Calculated properties

Q: What does DD-PBE0 on HSE06 geometries give for Al on In's site next to Mo on In's site in bixbyite In2O3 (Ia-3) (charge +2, spin 1/2, on the In site with 6 O at a mean 2.18 Å and the In site with 6 O at a mean 2.19 Å, about C1 symmetry, nucleus: In with 6 O at 2.11 to 2.27 Å, 3.34 Å from the atom with the most spin) (remark: the isotropic part lacks core polarization)?
A: The ¹¹⁵In isotropic hyperfine constant is 225 MHz and the axial component of the ¹¹⁵In hyperfine tensor, (A∥ − a_iso)/2 is 4.58 MHz.

Task: estimate the hybrid DFT (HSE06) result for P-site O next to P-site S in cubic indium monophosphide (No. 216) (charge +1, spin 1/2, about Cs symmetry, nucleus: In with 1 O at 2.31 Å and 3 P at 2.56 to 2.58 Å, 3.73 Å from the atom with the most spin) (remark: this charge is never the stable one; the isotropic part lacks core polarization).
Answer: ¹¹⁵In isotropic hyperfine constant 405 MHz and axial component of the ¹¹⁵In hyperfine tensor, (A∥ − a_iso)/2 22.8 MHz

Task: estimate the PBEsol on HSE06 geometries result for In-site W next to a Zn vacancy in indium gallium zinc oxide (No. 10) (Ga and Zn ordered in rows, charge 0, spin 1/2, on the In site with 6 O at a mean 2.19 Å, about C1 symmetry, nucleus: In with 6 O at 2.15 to 2.23 Å, 3.34 Å from the atom with the most spin) (remark: sensitive to the k-mesh; the isotropic part lacks core polarization).
Answer: ¹¹⁵In isotropic hyperfine constant 748 MHz and axial component of the ¹¹⁵In hyperfine tensor, (A∥ − a_iso)/2 3.82 MHz